First-principles data

Au(111) contact to ScTaO₄(010)
functional: r2SCAN+rVV10 with HSE06 band edges
remark: this method failed a lab check: a barrier's change between two metals on one substrate
electron barrier: 2.32 eV
hole barrier: 3.47 eV

AlAs–In₀.₃₁₂₅Al₀.₆₈₇₅As heterointerface grown on AlAs(001)
functional: HSE06+SOC
electron barrier from the first layer into the second: 0.0932 eV
hole barrier from the first layer into the second: -0.310 eV
calculated first layer's gap: 1.99 eV
calculated second layer's gap: 1.78 eV

monolayer CdCl₂ stacked on monolayer Sb₂Te₃
functional: r2SCAN+rVV10 with HSE06 band edges
electron barrier from the lower sheet into the upper: 0.917 eV

HfN(100)/rhombohedral CuAlO₂(01-12)
functional: r2SCAN+rVV10
shortest distance across: 2.10 Å
interface dipole: -1.11 eV

Ca(111)/MoSi₂(110)
functional: r2SCAN+rVV10
work of separation: 2.11 J/m²
shortest distance across: 2.76 Å
contact potential: -1.02 eV

Mn3Sr on amorphous HfO2
functional: r2SCAN with HSE06 band edges
remark: a learned potential made the glass; doubtful
hole barrier: 4.62 eV

Fm-3m NaBr(100) on Fd-3m C(100)
functional: r2SCAN+rVV10 with HSE06 band edges
valence offset (film less substrate): -0.0455 eV
conduction offset (film less substrate): -0.0130 eV

Si₂N₂O(110)/Sr₂Ge(100)
functional: r2SCAN+rVV10
work of separation: 2.66 J/m²
shortest distance across: 2.35 Å
interface dipole: 1.87 eV

Cu(111) contact to CaI₂(0001)
functional: r2SCAN+rVV10 with HSE06 band edges
remark: this method failed a lab check: a barrier's change between two metals on one substrate
electron barrier: 1.12 eV
hole barrier: 3.15 eV

IrSi(010) contact to AlInP₂(100) [zincblende (110)]
functional: r2SCAN+rVV10 with HSE06 band edges
remark: this method failed a lab check: a barrier's change between two metals on one substrate
electron barrier: 1.15 eV
hole barrier: 1.04 eV

I41/amd Mo2N(001) on F-43m BeS(100)
functional: r2SCAN+rVV10
remark: this method failed a lab check: work of separation
work of separation: 1.77 J/m²

Ba₄P₂O (Cmce)
functional: an estimate of the branch point (r2SCAN+rVV10)
height of the branch point above the valence-band top: 0.78 eV

Li(110)/Y₃Ge₅(010), fit 3
functional: r2SCAN+rVV10
work of separation: 1.59 J/m²
shortest distance across: 2.55 Å
contact potential: -0.798 eV

AlP(110)/La₂Hf₂O₇(110) stack
functional: r2SCAN+rVV10 with HSE06 band edges
valence offset (film less substrate): 2.17 eV
conduction offset (film less substrate): -1.47 eV

TiSi₂(001) [Fddd]/MgSiAs₂(110)
functional: r2SCAN+rVV10
shortest distance across: 2.37 Å
interface dipole: -0.689 eV

NbFeSb (F-43m)
functional: DFT (r2SCAN)
energy of formation: -0.26 eV/atom

Rb₂Te(111)/HfS₂(0001)
functional: r2SCAN+rVV10
work of separation: 0.299 J/m²
shortest distance across: 3.43 Å
interface dipole: -1.63 eV

Ni₃Sn₄(100) contact to Sc₂Se₃(001)
functional: r2SCAN+rVV10 with HSE06 band edges
remark: this method failed a lab check: a barrier's change between two metals on one substrate
electron barrier: 0.302 eV
hole barrier: 0.947 eV

bilayer SnSe
functional: r2SCAN+rVV10
work of separation: 0.501 J/m²
shear stiffness: 36.8 GPa/nm
gap between the layers' outermost nuclei: 2.77 Å

CrO₂(101)/TiGe₂(010)
functional: r2SCAN+rVV10
work of separation: 2.38 J/m²
shortest distance across: 1.83 Å
contact potential: 1.27 eV

P63/mmc Ti2AlN(0001) on Pmmn Cu3Al(100)
functional: r2SCAN+rVV10
work of separation: 4.28 J/m²
shortest distance across: 2.48 Å
contact potential: -0.0493 eV

K₂PdCl₆(111)/BaTe(100)
functional: r2SCAN+rVV10
work of separation: 0.612 J/m²
shortest distance across: 2.83 Å
interface dipole: 1.69 eV

SrAgP(10-10)/Si(110) stack, fit 3
functional: r2SCAN+rVV10 with HSE06 band edges
valence offset (film less substrate): 0.415 eV
conduction offset (film less substrate): 0.242 eV

YRh₂(100)/PdAs₂(100)
functional: r2SCAN+rVV10
work of separation: 2.71 J/m²
shortest distance across: 2.39 Å
contact potential: -0.820 eV